DFT results

Crystal & Space group & Case & Method & Remark & Result \\
\hline
reaction Ir(acac)* → Ir(CH3C(O)CC(CH3)O)* + H* on Ir(111) & - & acac: acetylacetonate & harmonic transition-state theory on optB88-vdW//rev-vdW-DF2 & the same calculation in rev-vdW-DF2 missed its lab check on barriers & log10(k_1/s⁻¹), forward step, T = 200 °C 4.5; log10(k_1/s⁻¹), forward step, T = 300 °C 6.0; log10(k_1/s⁻¹), forward step, T = 400 °C 7.2; log10 of the reverse rate constant in s⁻¹ at 300 °C, per site at unit coverages 4.3 \\
single Mo adatom on monolayer MoS2 under 1.5% of biaxial tension & - & - & HSE06//r²SCAN+rVV10 & the same calculation in r2SCAN+rVV10 missed its lab check on barriers; the adatom is metastable, as it's lower once it enters or rearranges the surface; assumes that the spin changes freely along the path & ΔE_hop, easy direction 0.274 eV \\
(Al + Ta)-doped rutile TiO2 (16-f.u. cell, Ti sites substituted with 1 Al and 1 Ta) & - & lowest arrangement found, stress-free, space group Fmmm, the ideal rutile cell's axes a ≤ b, single domain at 0 K and fixed strain & r²SCAN+rVV10 with PBEsol's Born charges and ε∞ & this method missed its lab check; functionals disagree over twofold along one direction; undoped rutile TiO2 comes out much too soft & smallest eigenvalue of the static dielectric tensor 181; intermediate principal value of the static permittivity tensor 215; maximum principal static relative permittivity 259 \\
gaseous Ta(HCOO)F4 & - & - & ωB97X-D3(BJ) & - & dipole moment 2.43 D \\
gaseous SnH2⁺ & - & doublet, in loosely held pieces, cation of: tin dihydride & ωB97X-D3(BJ) & - & ω_harm (mode 1 of 3, numbered by increasing wavenumber) 429 cm^-1; ω_harm (mode 2 of 3, numbered by increasing wavenumber) 692 cm^-1; ω_harm (mode 3 of 3, numbered by increasing wavenumber) 4114 cm^-1 \\
Cu & Fm-3m & free-standing 2.28 nm thick (110) film, 18 atomic layers & r2SCAN & not checked against measurements & energy per atom relative to the bulk crystal at 0 K 0.112 eV atom⁻¹; (E − E_bulk)/A at 0 K (A the nominal surface area) 1.79 J/m2 \\
isolated Pd⁰–Re⁰ atom pair & - & lowest electronic state found, head-on collision, vs. center-of-mass energy & scalar-relativistic LDA & not checked against measurements; lacks spin-orbit coupling, which matters here & r_min at 1 eV 1.813 angstrom; r_min at 3 eV 1.744 angstrom; r_min at 10 eV 1.599 angstrom; r_min at 30 eV 1.407 angstrom; r_min at 100 eV 1.175 angstrom \\
Ca-doped, O-deficient Pca2_1 Hf0.5Zr0.5O2 with Ca on 3.12% of cation sites and O vacancies on 1.56% (charge-compensating) plus 3.12% (uncompensated) of the O sites & - & fully relaxed, single Zr16Hf15CaO61 SQS & r2SCAN & not checked against measurements & average low-frequency dielectric constant at constant strain 24.5; ε_∞ (mean) 5.27; ε_a at fixed strain (static, long axis) 21.0; ε_22^S (static) 26.1; static dielectric constant along the polar c axis at fixed strain 26.4 \\
reaction RuF* + H* → Ru* + HF* on Ru/Si-terminated CsCl-type RuSi(110) & - & - & optB88-vdW//rev-vdW-DF2 & this method puts whole depositions too far uphill & energy of reaction with all species adsorbed separately 1.01 eV \\
4H-SiC & - & sulfur incorporated on the carbon sublattice (S_{C}), 4H polytype, C(h) site, q = 0 & PBEsol & from a small supercell, whose images affect the defect strongly & smallest eigenvalue of the on-site force-constant matrix of S 12.6 eV/Å²; on-site IFC of S (intermediate axis) 18.9 eV/Å²; on-site force constant of S along the stiffest direction 19.0 eV/Å² \\
alpha-quartz SiO2 & P3221 & Zr on Si's site next to a vacancy of Si, charge -1, spin 1/2, about C1 symmetry, nucleus: Si with 4 O at 1.61 Å, 3.26 Å from the atom with the most spin & HSE06 & the isotropic part lacks core polarization & ²⁹Si isotropic hyperfine coupling constant 0.32 MHz; ²⁹Si anisotropic HFCC A_aniso (A∥ = A_iso + 2A_aniso) -0.34 MHz \\
Zn(CH3CH)(C2H5) + CH4 abstraction channel of the gas-phase Zn(C2H5)2 + CH3 reaction & - & - & PBE0-D3(BJ)//ωB97X-D3(BJ) & - & enthalpy change from reactants to products at 298 K -42.9 kJ mol⁻¹ \\